Q: What does r²SCAN give for titanium disilicide (TiSi2) (Fddd, no. 70) (C54 structure, axes b < a < c, uniaxial compression along [100], other stresses relaxed) (remark: past the first instability in r2SCAN)?
A: The true compressive stress (at 12% compressive strain) is 63.1 GPa, the true compressive stress (at 14% compressive strain) is 77.8 GPa, the true compressive stress (at 14.8% compressive strain) is 81.5 GPa and the true compressive stress (at 15% compressive strain) is 81.3 GPa.

Task: estimate the r²SCAN result for gallium antimonide (GaSb) (F-43m, no. 216) ([111] compression with full transverse and shear relaxation).
Answer: true compressive stress (at 0.8% compressive strain) 0.83 GPa, true compressive stress (at 2% compressive strain) 2.09 GPa, true compressive stress (at 4% compressive strain) 4.24 GPa, true compressive stress (at 6% compressive strain) 6.33 GPa, true compressive stress (at 8% compressive strain) 8.27 GPa and true compressive stress (at 10% compressive strain) 10.2 GPa

Q: What does GGA-PBEsol give for aluminum arsenide (AlAs) (F-43m, no. 216) ([111] compression with full transverse and shear relaxation)?
A: The true compressive stress (at 0.8% compressive strain) is 0.99 GPa, the true compressive stress (at 2% compressive strain) is 2.50 GPa, the true compressive stress (at 4% compressive strain) is 5.01 GPa, the true compressive stress (at 6% compressive strain) is 7.48 GPa, the true compressive stress (at 8% compressive strain) is 9.79 GPa and the true compressive stress (at 10% compressive strain) is 12.1 GPa.

Q: What does GGA-PBEsol give for tantalum nitride (TaN) (P-6m2, no. 187) (WC-type phase, compressed in the [0001] direction under uniaxial stress conditions) (remark: past the first instability in r2SCAN)?
A: The true compressive stress (at 20% compressive strain) is 265.2 GPa.

Q: What does GGA-PBEsol give for zirconium nitride (ZrN) (Fm-3m, no. 225) ([110] compression with full transverse and shear relaxation)?
A: The true compressive stress (at 0.8% compressive strain) is 2.87 GPa, the true compressive stress (at 2% compressive strain) is 7.32 GPa, the true compressive stress (at 4% compressive strain) is 15.3 GPa, the true compressive stress (at 6% compressive strain) is 24.7 GPa, the true compressive stress (at 8% compressive strain) is 34.9 GPa and the true compressive stress (at 10% compressive strain) is 45.6 GPa.